MgCdTe$_2$ (I$\bar{4}$2d, no. 122) / LDA / formation enthalpy -0.60 eV atom⁻¹
ScFe$_5$ (P6/mmm, no. 191) / PBE / mean atomic volume 13.3 A^3/atom
Cd$_3$SnTe$_4$ (Imma, no. 74) / TPSS / calculated band-gap energy 0.00 eV
Sc$_2$GaAlO$_6$ (P$\bar{6}$m2, no. 187), [11$\bar{2}$0] axis strained uniaxially by -2.4% / optB88-vdW / calculated band-gap energy 3.29 eV